DFT results

SrAlSi (space group P-6m2), (10-11) surface by RPBE → activation barrier Ea for dissociating gaseous NH3 on the surface, calculated with the RPBE functional 0.46 eV, RPBE energy barrier for NH3 dissociation from the molecularly adsorbed state 1.02 eV, DFT-RPBE transition state energy for dissociative chemisorption of NH3 0.46 eV, adsorption energy of intact NH3 (RPBE) -0.56 eV, dissociative chemisorption energy of NH3 with fragments on neighbouring sites at the RPBE level -0.39 eV
(110)-oriented cubic CaMgAg2 surface (space group Fm-3m, No. 225) by RPBE → activation barrier Ea for dissociating gaseous NH3 on the surface, calculated with the RPBE functional 0.84 eV, RPBE energy barrier for NH3 dissociation from the molecularly adsorbed state 1.41 eV, DFT-RPBE transition state energy for dissociative chemisorption of NH3 0.84 eV, adsorption energy of intact NH3 (RPBE) -0.57 eV, dissociative chemisorption energy of NH3 with fragments on neighbouring sites at the RPBE level 0.01 eV
(10-11)-oriented hexagonal ThNiCu surface (space group P-6m2, No. 187) by RPBE → activation barrier Ea for dissociating gaseous NH3 on the surface, calculated with the RPBE functional 0.22 eV, RPBE energy barrier for NH3 dissociation from the molecularly adsorbed state 0.77 eV, DFT-RPBE transition state energy for dissociative chemisorption of NH3 0.22 eV, adsorption energy of intact NH3 (RPBE) -0.55 eV, dissociative chemisorption energy of NH3 with fragments on neighbouring sites at the RPBE level -0.88 eV
HfCu2 (space group I4/mmm), (001) surface by RPBE → activation barrier Ea for dissociating gaseous NH3 on the surface, calculated with the RPBE functional 0.90 eV, RPBE energy barrier for NH3 dissociation from the molecularly adsorbed state 1.16 eV, DFT-RPBE transition state energy for dissociative chemisorption of NH3 0.90 eV, adsorption energy of intact NH3 (RPBE) -0.26 eV, dissociative chemisorption energy of NH3 with fragments on neighbouring sites at the RPBE level -0.77 eV
(001)-oriented tetragonal BaMgSi surface (space group P4/nmm, No. 129) by RPBE → activation barrier Ea for dissociating gaseous NH3 on the surface, calculated with the RPBE functional 0.51 eV, RPBE energy barrier for NH3 dissociation from the molecularly adsorbed state 0.88 eV, DFT-RPBE transition state energy for dissociative chemisorption of NH3 0.51 eV, adsorption energy of intact NH3 (RPBE) -0.37 eV
LaAgSi (space group P-6m2), (10-11) surface by RPBE → activation barrier Ea for dissociating gaseous NH3 on the surface, calculated with the RPBE functional 0.30 eV, RPBE energy barrier for NH3 dissociation from the molecularly adsorbed state 0.93 eV, DFT-RPBE transition state energy for dissociative chemisorption of NH3 0.30 eV, adsorption energy of intact NH3 (RPBE) -0.63 eV
(0001)-oriented hexagonal SrZnSi surface (space group P6_3/mmc, No. 194) by RPBE → activation barrier Ea for dissociating gaseous NH3 on the surface, calculated with the RPBE functional 0.19 eV, RPBE energy barrier for NH3 dissociation from the molecularly adsorbed state 0.76 eV, DFT-RPBE transition state energy for dissociative chemisorption of NH3 0.19 eV, adsorption energy of intact NH3 (RPBE) -0.57 eV, dissociative chemisorption energy of NH3 with fragments on neighbouring sites at the RPBE level -1.04 eV
(011)-oriented orthorhombic YZn2 surface (space group Imma, No. 74) by RPBE → activation barrier Ea for dissociating gaseous NH3 on the surface, calculated with the RPBE functional 0.18 eV, RPBE energy barrier for NH3 dissociation from the molecularly adsorbed state 0.94 eV, DFT-RPBE transition state energy for dissociative chemisorption of NH3 0.18 eV, adsorption energy of intact NH3 (RPBE) -0.76 eV, dissociative chemisorption energy of NH3 with fragments on neighbouring sites at the RPBE level -1.00 eV